First-principles data

Formula; Symmetry; System; Theory; Result
rhombohedral YOCl; -; point defect Te_Cl, 1 out of 8; r2SCAN+D3(BJ)-ATM; energy of substitution 3.9 eV
Ni2Ge; P6_3/mmc, no. 194; point defect Mn_Ge, with 25% manganese; DFT-r2SCAN; "electronic density of states near the Fermi level (within about 0.4 eV) 0.606 states/eV per atom; spin polarisation near the Fermi level -11.20 %; total magnetic moment per cell 5.228 Bohr magnetons; max. atomic spin moment ms 3.705 Bohr magnetons"